scalar-relativistic r2SCAN predicts that a single gas-phase pair of neutral Y and Ag atoms (lowest state found, impact parameter b = 0, vs. Ecm) (remark: not checked against measurements) has a distance of closest approach (at 1000 eV) of 0.682 Å and a distance of closest approach (at 3000 eV) of 0.481 Å.

scalar-relativistic ωB97M-V predicts that a single gas-phase pair of neutral N and Tl atoms (lowest state found, impact parameter b = 0, vs. Ecm) (remark: not checked against measurements) has a distance of closest approach (at 300 eV) of 0.693 Å, a distance of closest approach (at 1000 eV) of 0.4831 Å and a distance of closest approach (at 3000 eV) of 0.3229 Å.

scalar-relativistic ωB97M-V gives a single gas-phase pair of neutral K and Pt atoms (lowest state found, impact parameter b = 0, vs. Ecm) (remark: not checked against measurements) a distance of closest approach (at 300 eV) of 0.851 Å, a distance of closest approach (at 1000 eV) of 0.622 Å and a distance of closest approach (at 3000 eV) of 0.439 Å.

scalar-relativistic MP2 gives a single gas-phase pair of neutral Ne and Lu atoms (lowest state found, impact parameter b = 0, vs. Ecm) (remark: not checked against measurements) a distance of closest approach (at 1 eV) of 2.108 Å, a distance of closest approach (at 3 eV) of 1.762 Å, a distance of closest approach (at 10 eV) of 1.472 Å, a distance of closest approach (at 30 eV) of 1.216 Å, a distance of closest approach (at 300 eV) of 0.709 Å and a distance of closest approach (at 1000 eV) of 0.505 Å.

scalar-relativistic CCSD(T) gives a single gas-phase pair of neutral Mn and Os atoms (lowest state found, impact parameter b = 0, vs. Ecm) (remark: not checked against measurements; lacks spin-orbit coupling, which matters here; less sure, as one determinant describes the pair poorly) a distance of closest approach (at 3 eV) of 1.657 Å and a distance of closest approach (at 10 eV) of 1.465 Å.

scalar-relativistic CCSD(T) predicts that a single gas-phase pair of neutral Ni and Hf atoms (lowest state found, impact parameter b = 0, vs. Ecm) (remark: not checked against measurements; lacks spin-orbit coupling, which matters here; less sure, as one determinant describes the pair poorly) has a distance of closest approach (at 3 eV) of 1.599 Å and a distance of closest approach (at 10 eV) of 1.450 Å.

scalar-relativistic r2SCAN gives a single gas-phase pair of neutral K and Sn atoms (lowest state found, impact parameter b = 0, vs. Ecm) (remark: not checked against measurements) a distance of closest approach (at 1 eV) of 2.293 Å, a distance of closest approach (at 3 eV) of 2.092 Å, a distance of closest approach (at 10 eV) of 1.756 Å, a distance of closest approach (at 30 eV) of 1.450 Å, a distance of closest approach (at 100 eV) of 1.122 Å and a distance of closest approach (at 300 eV) of 0.841 Å.

scalar-relativistic MP2 predicts that a single gas-phase pair of neutral Cu and Nb atoms (lowest state found, impact parameter b = 0, vs. Ecm) (remark: not checked against measurements; less sure, as one determinant describes the pair poorly) has a distance of closest approach (at 10 eV) of 1.498 Å, a distance of closest approach (at 30 eV) of 1.281 Å and a distance of closest approach (at 100 eV) of 1.031 Å.

scalar-relativistic CCSD(T) predicts that a single gas-phase pair of neutral Fe and Se atoms (lowest state found, impact parameter b = 0, vs. Ecm) (remark: not checked against measurements; less sure, as one determinant describes the pair poorly) has a distance of closest approach (at 100 eV) of 1.006 Å.

scalar-relativistic CCSD(T) predicts that a single gas-phase pair of neutral B and Cs atoms (lowest state found, impact parameter b = 0, vs. Ecm) (remark: not checked against measurements) has a distance of closest approach (at 3000 eV) of 0.2602 Å.

scalar-relativistic ωB97M-V predicts that a single gas-phase pair of neutral B and Os atoms (lowest state found, impact parameter b = 0, vs. Ecm) (remark: not checked against measurements; lacks spin-orbit coupling, which matters here) has a distance of closest approach (at 1 eV) of 1.363 Å, a distance of closest approach (at 3 eV) of 1.312 Å, a distance of closest approach (at 10 eV) of 1.199 Å, a distance of closest approach (at 30 eV) of 1.039 Å, a distance of closest approach (at 100 eV) of 0.819 Å and a distance of closest approach (at 300 eV) of 0.616 Å.

scalar-relativistic LDA predicts that a single gas-phase pair of neutral Te atoms (lowest state found, impact parameter b = 0, vs. Ecm) (remark: not checked against measurements) has a distance of closest approach (at 1000 eV) of 0.741 Å and a distance of closest approach (at 3000 eV) of 0.533 Å.

scalar-relativistic PBE0 gives a single gas-phase pair of neutral Mg and Ta atoms (lowest state found, impact parameter b = 0, vs. Ecm) (remark: not checked against measurements) a distance of closest approach (at 300 eV) of 0.759 Å, a distance of closest approach (at 1000 eV) of 0.538 Å and a distance of closest approach (at 3000 eV) of 0.3711 Å.

scalar-relativistic CCSD(T) predicts that a single gas-phase pair of neutral Al and Mo atoms (lowest state found, impact parameter b = 0, vs. Ecm) (remark: not checked against measurements) has a distance of closest approach (at 1 eV) of 1.954 Å, a distance of closest approach (at 3 eV) of 1.783 Å, a distance of closest approach (at 10 eV) of 1.532 Å, a distance of closest approach (at 30 eV) of 1.284 Å, a distance of closest approach (at 100 eV) of 1.007 Å and a distance of closest approach (at 300 eV) of 0.744 Å.

scalar-relativistic PBE0 predicts that a single gas-phase pair of neutral Si and Cs atoms (lowest state found, impact parameter b = 0, vs. Ecm) (remark: not checked against measurements) has a distance of closest approach (at 1 eV) of 2.228 Å, a distance of closest approach (at 3 eV) of 2.023 Å, a distance of closest approach (at 10 eV) of 1.737 Å, a distance of closest approach (at 30 eV) of 1.452 Å, a distance of closest approach (at 100 eV) of 1.118 Å and a distance of closest approach (at 300 eV) of 0.818 Å.

scalar-relativistic MP2 gives a single gas-phase pair of neutral Ne and La atoms (lowest state found, impact parameter b = 0, vs. Ecm) (remark: not checked against measurements) a distance of closest approach (at 1 eV) of 2.246 Å, a distance of closest approach (at 3 eV) of 1.911 Å, a distance of closest approach (at 10 eV) of 1.582 Å, a distance of closest approach (at 100 eV) of 0.974 Å, a distance of closest approach (at 300 eV) of 0.746 Å and a distance of closest approach (at 1000 eV) of 0.510 Å.

scalar-relativistic Hartree-Fock gives a single gas-phase pair of neutral Pt and Pb atoms (lowest state found, impact parameter b = 0, vs. Ecm) (remark: not checked against measurements; lacks spin-orbit coupling, which matters here) a distance of closest approach (at 1 eV) of 2.131 Å, a distance of closest approach (at 3 eV) of 2.016 Å, a distance of closest approach (at 10 eV) of 1.822 Å, a distance of closest approach (at 30 eV) of 1.599 Å and a distance of closest approach (at 100 eV) of 1.320 Å.

scalar-relativistic ωB97M-V gives a single gas-phase pair of neutral Y and Ba atoms (lowest state found, impact parameter b = 0, vs. Ecm) (remark: not checked against measurements) a distance of closest approach (at 1 eV) of 2.520 Å, a distance of closest approach (at 3 eV) of 2.235 Å, a distance of closest approach (at 10 eV) of 1.923 Å, a distance of closest approach (at 30 eV) of 1.617 Å, a distance of closest approach (at 100 eV) of 1.278 Å and a distance of closest approach (at 300 eV) of 0.979 Å.

scalar-relativistic Hartree-Fock gives a single gas-phase pair of neutral K and Ca atoms (lowest state found, impact parameter b = 0, vs. Ecm) (remark: not checked against measurements) a distance of closest approach (at 1 eV) of 3.059 Å, a distance of closest approach (at 3 eV) of 2.363 Å, a distance of closest approach (at 10 eV) of 1.791 Å, a distance of closest approach (at 30 eV) of 1.395 Å, a distance of closest approach (at 100 eV) of 1.001 Å and a distance of closest approach (at 300 eV) of 0.732 Å.

scalar-relativistic ωB97M-V gives an isolated pair of neutral He and S atoms (lowest electronic state found, head-on collision, by centre-of-mass energy) (remark: not checked against measurements) a distance of closest approach (at 1000 eV) of 0.1763 Å and a distance of closest approach (at 3000 eV) of 0.0893 Å.

scalar-relativistic CCSD(T) gives a single gas-phase pair of neutral Mn and Ta atoms (lowest state found, impact parameter b = 0, vs. Ecm) (remark: not checked against measurements; lacks spin-orbit coupling, which matters here; less sure, as one determinant describes the pair poorly) a distance of closest approach (at 1 eV) of 1.620 Å, a distance of closest approach (at 10 eV) of 1.401 Å, a distance of closest approach (at 30 eV) of 1.240 Å and a distance of closest approach (at 100 eV) of 1.031 Å.

scalar-relativistic CCSD(T) gives a single gas-phase pair of neutral V and Zn atoms (lowest state found, impact parameter b = 0, vs. Ecm) (remark: not checked against measurements) a distance of closest approach (at 1000 eV) of 0.523 Å and a distance of closest approach (at 3000 eV) of 0.3648 Å.

scalar-relativistic CCSD(T) gives a single gas-phase pair of neutral Sb and I atoms (lowest state found, impact parameter b = 0, vs. Ecm) (remark: not checked against measurements) a distance of closest approach (at 1 eV) of 2.149 Å, a distance of closest approach (at 3 eV) of 2.049 Å, a distance of closest approach (at 10 eV) of 1.852 Å, a distance of closest approach (at 30 eV) of 1.599 Å, a distance of closest approach (at 100 eV) of 1.282 Å and a distance of closest approach (at 300 eV) of 1.014 Å.

scalar-relativistic CCSD(T) predicts that a single gas-phase pair of neutral Ge and Zr atoms (lowest state found, impact parameter b = 0, vs. Ecm) (remark: not checked against measurements) has a distance of closest approach (at 1 eV) of 1.880 Å, a distance of closest approach (at 3 eV) of 1.790 Å, a distance of closest approach (at 10 eV) of 1.611 Å, a distance of closest approach (at 100 eV) of 1.096 Å, a distance of closest approach (at 300 eV) of 0.842 Å and a distance of closest approach (at 1000 eV) of 0.615 Å.

scalar-relativistic Hartree-Fock gives an isolated pair of neutral O and Ar atoms (lowest electronic state found, head-on collision, by centre-of-mass energy) (remark: not checked against measurements) a distance of closest approach (at 1 eV) of 2.132 Å, a distance of closest approach (at 3 eV) of 1.804 Å, a distance of closest approach (at 10 eV) of 1.207 Å, a distance of closest approach (at 30 eV) of 0.970 Å, a distance of closest approach (at 100 eV) of 0.752 Å and a distance of closest approach (at 300 eV) of 0.557 Å.

scalar-relativistic CCSD(T) predicts that a single gas-phase pair of neutral Ar and La atoms (lowest state found, impact parameter b = 0, vs. Ecm) (remark: not checked against measurements) has a distance of closest approach (at 1 eV) of 2.507 Å, a distance of closest approach (at 10 eV) of 1.841 Å, a distance of closest approach (at 30 eV) of 1.511 Å, a distance of closest approach (at 100 eV) of 1.164 Å, a distance of closest approach (at 300 eV) of 0.868 Å and a distance of closest approach (at 1000 eV) of 0.599 Å.

scalar-relativistic PBE0 gives an isolated pair of neutral Ca and Se atoms (lowest electronic state found, head-on collision, by centre-of-mass energy) (remark: not checked against measurements) a distance of closest approach (at 1000 eV) of 0.535 Å and a distance of closest approach (at 3000 eV) of 0.3665 Å.

scalar-relativistic r2SCAN gives a single gas-phase pair of neutral Cd and Lu atoms (lowest state found, impact parameter b = 0, vs. Ecm) (remark: not checked against measurements) a distance of closest approach (at 1000 eV) of 0.723 Å and a distance of closest approach (at 3000 eV) of 0.533 Å.

scalar-relativistic ωB97M-V predicts that a single gas-phase pair of neutral Cs atoms (lowest state found, impact parameter b = 0, vs. Ecm) (remark: not checked against measurements) has a distance of closest approach (at 1000 eV) of 0.757 Å and a distance of closest approach (at 3000 eV) of 0.540 Å.

scalar-relativistic MP2 gives a single gas-phase pair of neutral Co and W atoms (lowest state found, impact parameter b = 0, vs. Ecm) (remark: not checked against measurements; lacks spin-orbit coupling, which matters here) a distance of closest approach (at 100 eV) of 1.041 Å.

scalar-relativistic ωB97M-V predicts that an isolated pair of neutral Ru and Re atoms (lowest electronic state found, head-on collision, by centre-of-mass energy) (remark: not checked against measurements; lacks spin-orbit coupling, which matters here) has a distance of closest approach (at 1 eV) of 1.733 Å, a distance of closest approach (at 3 eV) of 1.665 Å, a distance of closest approach (at 10 eV) of 1.538 Å, a distance of closest approach (at 30 eV) of 1.374 Å and a distance of closest approach (at 100 eV) of 1.159 Å.

scalar-relativistic LDA gives a single gas-phase pair of neutral Ca atoms (lowest state found, impact parameter b = 0, vs. Ecm) (remark: not checked against measurements) a distance of closest approach (at 1000 eV) of 0.4764 Å and a distance of closest approach (at 3000 eV) of 0.3118 Å.